{"compound": "In4NPAs2", "space_group": "I-4", "method": "GFN1-xTB (tight binding)", "stiffness matrix element C44 [GPa]": 22.23, "isotropic Poisson ratio (VRH)": 0.364, "Vickers hardness (empirical model) [GPa]": 2.732, "longitudinal wave speed cL in a polycrystal [km/s]": 3.879, "aggregate shear-wave velocity VS [km/s]": 1.796, "Debye temperature from elastic wave velocities [K]": 208.2}
{"compound": "GdGa3O6", "space_group": "R3", "method": "PBEsol+U", "largest single-site spin moment (m_max) [Bohr magnetons]": 6.850}
{"compound": "Pb4SSe2Te", "space_group": "R3m", "method": "r2SCAN+SOC", "calculated band gap Eg [eV]": 0.65}
{"compound": "LaZnPO", "space_group": "R-3m", "method": "r2SCAN+D3(BJ)", "enthalpy of formation [eV per atom]": -2.11}
{"compound": "MgSe", "space_group": "P42/mnm", "method": "PET-OMat-S (machine-learned potential)", "remark": "without LO-TO splitting", "highest Γ-point phonon frequency [cm-1]": 302}
{"compound": "R-Nb2O5", "space_group": "C2/m", "system": "-3% uniaxial strain along [001], other dimensions held", "method": "r2SCAN", "calculated band gap Eg [eV]": 2.46, "expt.": "unstrained Nb2O5 (phase not stated): band gap = 3.41 eV"}
{"compound": "CsBr", "space_group": "P63/mmc", "system": "initially wurtzite", "method": "SCAN+rVV10", "E − E(CsCl-type) [meV atom⁻¹]": 116.9}
{"compound": "BaY2O4", "space_group": "Fd-3m", "method": "EV93", "mean electronic dielectric constant ε∞": 3.748, "orientationally averaged refractive index in the long-wavelength limit": 1.936, "signed birefringence (nε − nω)": 0.000}
{"compound": "BaCaAg4Sn4", "space_group": "Cmmm", "method": "r2SCAN", "density of electronic states g(E) within roughly 0.4 eV on either side of the Fermi level [states/eV per atom]": 0.349, "largest normal-mode wavenumber at the simulation cell's Brillouin-zone center [cm-1]": 179.4, "mixing enthalpy with respect to I4/mmm BaAg2Sn2 and I4/mmm CaAg2Sn2 [meV atom⁻¹]": 11.95}
{"compound": "Fe2Si", "space_group": "P-3m1", "system": "+1% biaxial strain in the (0001) plane", "method": "TM", "cell volume per atom [Å^3/atom]": 10.6}
{"compound": "RhNi4Al5", "space_group": "P4/mmm", "method": "r2SCAN", "phonon-induced electrical resistivity parallel to the basal plane at 300 K [μΩ-cm]": 7.909, "phonon-limited resistivity along the c axis at 300 K [μΩ-cm]": 8.984, "electron-phonon interaction constant lambda": 0.261, "electron mean free path at 300 K [nm]": 16.34}
{"compound": "RuCoNiAl3", "space_group": "P4mm", "system": "+2% biaxial strain in the (110) plane, other dimensions held", "method": "LAK", "density of electronic states g(E) within roughly 0.2 eV on either side of the Fermi level [states/eV per atom]": 0.332}